r²SCAN gives monoclinic AgPtBa5 in P2_1/m an average Bader volume of Ba of 48.3 Å³, an average Bader volume of Pt of 45.8 Å³ and an average Bader volume of Ag of 53.0 Å³.
r2SCAN+rVV10 gives monoclinic Fr3P2 in C2/c an average Bader volume of Fr of 41.9 Å³ and an average Bader volume of P of 36.5 Å³.
r²SCAN predicts that tetragonal Nb2AcRbO7 in P4/mmm has a 4d-projected electron count per Nb site in the occupied bands of 2.5, an occupied Nb 4d band center relative to the valence band maximum of -3.79 eV, a 2p-projected electron count per O site in the occupied bands of 4.8 and an occupied O 2p band center relative to the valence band maximum of -2.34 eV.
r²SCAN predicts that tetragonal GaRh2Y in P4/mmm has a formation energy per atom of -0.83 eV per atom.
r²SCAN gives hexagonal GaMg7 in P-6m2 an optical reflectivity R at 450 nm of 89 %, an optical reflectivity R at 550 nm of 88 %, an optical reflectivity R at 633 nm of 88 % and an optical reflectivity R at 650 nm of 88 %.
r2SCAN+rVV10 predicts that orthorhombic ordered Ba0.75Ca0.25S in Cmmm has a hole effective mass along [010] of 0.76 m_0, an a-axis hole mass m_h,a of 0.89 m_0 and a m_h* along c of 0.92 m_0.
r²SCAN gives orthorhombic PuLa2N4 in Pbam an energy offset ΔE to the next same-spin valence band of 0.00 eV.
r²SCAN predicts that AgBi4F13 in I-4 has an average electron effective mass of 3.60 m_0.
r²SCAN gives tetragonal SnSc5Se4 in I4/m a bulk elastic modulus of 80 GPa.
r²SCAN gives rhombohedral Au4Sc3Ca in R-3m a computed E_g^SOC of 0.00 eV.
r²SCAN predicts that hexagonal InPt2Mg4Si in P-6m2 has an elastic stiffness constant C11 of 197 GPa, an elastic stiffness constant C12 of 111 GPa, an elastic stiffness constant C13 of 30.8 GPa, an elastic stiffness constant C33 of 165 GPa and an elastic stiffness constant C44 of 46.8 GPa.
r²SCAN gives orthorhombic Pd3Ba3Ge in Cmcm an ε_2^inter(0.5 eV) of 74, an ε_2^inter(0.75 eV) of 41, an ε_2^inter(1 eV) of 26, an ε_2^inter(1.25 eV) of 19, an ε_2^inter(1.5 eV) of 16 and an ε_2^inter(2 eV) of 11.